Simulation summary

clean Cu(111), reaction [C2H5S]* + HfCp(NMe2)3 → NMe2* + [C2H5S]Hf(C5H5)(NMe2)2 (HfCp(NMe2)3 = (cyclopentadienyl)tris(dimethylamido)hafnium) at a full inhibitor layer of ethanethiol (bound by EtSH → C2H5S* + ½ H2; 6.1 per nm²), less one molecule per cell,, lateral cell area: 1.48 nm²; optB88-vdW//r2SCAN+rVV10 (remark: not checked against measurements; from a constrained structure, not a true saddle); transition-state energy (relative to the separated reactants): 1.80 eV; activation barrier (from the adsorbed state): 2.79 eV
the gas-phase reaction Al(iPr-amd)(CH3)2 → Al(CH3)3 + CH3CH(CH3)NCNCH(CH3)CH3, iPr-amd: N,N'-diisopropylacetamidinate; transition-state theory on PBE0-D3(BJ) with Lindemann falloff (remark: the same calculation in ωB97M-V missed its lab check on main-group rates; the saddle lies below the separated products; a bond opens before this saddle, over an unknown barrier); log10 of an upper bound on the rate constant in s⁻¹ (300 °C, in 100 Pa of N2): -9.0
HF₂⁻-mediated Si–N bond breaking in the Si(OH)₃-N(SiH₃)₂ cluster model of silicon nitride in water, 3 added explicit waters, c(etchant) = 1 mol/L, associative path instead of the lowest path located; r2SCAN-D4/SMD//B3LYP-D4 (remark: this method missed its lab check; ωB97M-V's Si-N barriers are far below those from measured etch rates); Gibbs energy barrier at 25 °C (largest rise from the reactants or any minimum reached first): 65.0 kJ/mol
monoclinic ZrO2 [P21/c], interstitial C, charge +4, C1 symmetry, local vibrational mode: the highest of 4; PBEsol at r2SCAN's lattice (remark: its lab check passed, but had no case like this; the structure may be metastable in r2SCAN); harmonic wavenumber: 1491 cm-1
zirconium trialuminide (Al₃Zr) [I4/mmm, no. 139], D0_23 structure, 0.2 at.% excess Zr; PBEsol + dilute-defect thermodynamics (remark: the same calculation in r2SCAN missed its lab check on diffusion in compounds); effective activation energy at 300 °C of diffusion by the Al vacancy, formation plus migration (along c): 2.36 eV
4-formula-unit SrTiO₃ perovskite supercell with 1 Ga substituted for Ti and 1 F for O, lowest-energy configuration found, zero stress, space group Pm; HSE06 on r2SCAN+rVV10 geometries (remark: not checked against measurements); calculated band gap: 3.4 eV
wurtzite Al0.67Sc0.33N with Mg on 4.17% of the cation sites and Si on 4.17% of the cation sites, stress-free, one quasi-random Al28Sc16Si2Mg2N48 cell; r2SCAN+rVV10; effective coordination number of Mg: 4.0; mean bond length of Mg: 2.052 Å; effective coordination number of N: 3.7; mean bond length of N: 1.940 Å
an O vacancy near the interface of amorphous HfO2 on amorphous InGa3Zn2O8, 0.9 Å into the amorphous HfO2 from interface 2, total charge +1, reaction: H in the O vacancy → the vacancy + H on a nearby anion; r2SCAN + transition-state theory with a kT/h prefactor (remark: one path at one site in one model; not checked against measurements); log10 of the zero-point-corrected forward rate per second (at 125 °C): -7.0; log10 of the zero-point-corrected forward rate per second (at 400 °C): 1.4
loss of one H atom from adsorbed CH₃CH₂CH₂CH to the Ir(111) surface, leaving CH₃CH₂CH₂C* and H*; rev-vdW-DF2 (remark: this method missed its lab check; the saddle is mainly another motion than the bond's breaking); activation barrier from the adsorbed reactant: 0.11 eV
reaction Ru(EtCp)(dmpd)* → Ru(dmpd)* + (EtCp)* on Ru(0001) precovered with 5.0 O per nm², 1.59 nm² cell, dmpd: 2,4-dimethylpentadienyl; optB88-vdW//rev-vdW-DF2 (remark: the same calculation in rev-vdW-DF2 missed its lab check on clean surfaces' barriers; the saddle is mainly another motion than the bond's breaking); activation barrier from the adsorbed reactant: 1.93 eV; energy of the transition state relative to the gas-phase reactant: 0.19 eV
Al₄Ca [I4/mmm, no. 139], Ca_Al-V_Al pair; RPBE (remark: not checked against measurements); binding energy (positive if they attract) (Al vacancy and Ca on Al's site): 1.21 eV
second transition state in the aqueous cleavage of the Si-N bond of SiH2(NH2)-NHSiH3 (a cluster model of hydrogen-rich nitride or polysilazane) by water, 3 further explicit waters, in pure water, associative path; at this point: H transfer; B3LYP-D4/C-PCM; Si-N distance (bond to the leaving group): 1.929 Å; magnitude of the imaginary frequency: 852 cm-1
(Al, Ce)-codoped HfO₂ in the antipolar Pbca structure (6.25% and 3.12% cation substitution, respectively, with compensating vacancies at 1.56% of O sites), cell and ions relaxed to zero stress, single Hf₂₉Al₂CeO₆₃ SQS cell; r2SCAN+rVV10; volume per cation site: 32.67 Å³
polar orthorhombic (Pca21) Hf0.5Zr0.5O2 with Y on 3.12% of the cation sites, Sc on 3.12% of the cation sites and compensating vacancies on 1.56% of the O sites, stress-free, one quasi-random Hf15Zr15YScO63 cell, uniform polarization reversal with oxygen crossing the cation planes, through Pbcm; HSE06 on r2SCAN+rVV10 geometries; calculated band gap (at the transition state): 4.9 eV
gaseous HCOF, name: formyl fluoride; B2GP-PLYP-D3(BJ)//ωB97X-D3(BJ); vertical ionization energy: 12.70 eV; adiabatic ionization energy: 12.29 eV
tmeda adsorbed on Ni/Si-terminated NiSi(010) (axes b < a < c), tmeda: tetramethylethylenediamine; rev-vdW-DF2 (remark: this method missed its lab check on binding energies); harmonic free energy of adsorption at 10 Pa (200 °C): 0.02 eV; harmonic free energy of adsorption at 10 Pa (300 °C): 0.33 eV; harmonic free energy of adsorption at 10 Pa (400 °C): 0.63 eV
Mo(OH)Cl₄(ads) → MoCl₄(ads) + OH(ads) on Si-terminated t-MoSi₂(112); RPBE//rev-vdW-DF2 (remark: this method puts whole depositions too far uphill); reaction energy (each species adsorbed separately): -0.45 eV
gas-phase reaction CoI2 → Co + I2; r2SCAN-D4//PBE0-D3(BJ) (remark: not checked against measurements; spin-orbit coupling is treated only roughly); reaction enthalpy at 298 K: 425.1 kJ/mol
gas-phase oxidative-addition pathway from Ru(CH₂CHCHCH₂)(CO)₂ + NH₃ to RuH(CH₂CHCHCH₂)(NH₂)(CO)₂; r2SCAN-D4//ωB97X-D3(BJ) (remark: the same calculation in ωB97M-V missed its lab check on transition metals' reaction enthalpies; a species has a lower, rearranged form); reaction enthalpy at 298 K: 24.5 kJ/mol
acid hydrolysis of the Si–N bond of SiF₂-NH in the SiF₂NH(SiH₂NH)₂ ring (silicon nitride cluster model) with H₃O⁺ in aqueous solution, associative pathway, 3 additional explicit waters, etchant concentration 1 mol/L; ωB97M-V/C-PCM//B3LYP-D4 (remark: this method missed its lab check); Gibbs energy of the product complex relative to the separated reactants (25 °C): -61.9 kJ/mol
bare α-Al2O3(0001), Cl atom (in Cl3Ge; bonded to Ge, and to Al of the surface) of reacted GeCl4 (split into Cl3Ge (on Al and O) and Cl (on Al)), coverage 0.73 per nm²; PBEsol ΔSCF on r2SCAN+rVV10 geometries (remark: its lab check passed, but had no case like this; other products may be lower); core-level Cl 2p3/2 binding energy (from the vacuum level of the adsorbate-free surface, calibrated to one measured line): 205.69 eV
rearranged form of amorphous SiO2 with free OH, after adsorbing 0.7 HF per nm², removal of one surface atom as H2O(g), 1.45 nm² cell; HSE06//r2SCAN+rVV10 (remark: not checked against measurements; a rebuilt layer, which a real surface needn't reach; an upper bound; one patch of a glass that a learned potential made); removal energy (at the easiest site found, with any ligands taken from the surface): 1.74 eV
the gas-phase protolysis WOCl4 + HI → WOCl3I + HCl; PW6B95-D3(BJ)//ωB97X-D3(BJ) (remark: the same calculation in ωB97M-V missed its lab check on activation energies); activation enthalpy at 298 K (from separated reactants, singlet path): 41.2 kJ/mol
wurtzite AlN with Mg on 8.33% of the cation sites and Ta on 4.17% of the cation sites, stress-free, one quasi-random Al42Mg4Ta2N48 cell, single domain; DFT (r2SCAN) (remark: not checked against measurements); elastic constant C11: 370 GPa; elastic constant C12: 134 GPa; elastic constant C13: 110 GPa; elastic constant C33: 327 GPa; elastic constant C44: 113 GPa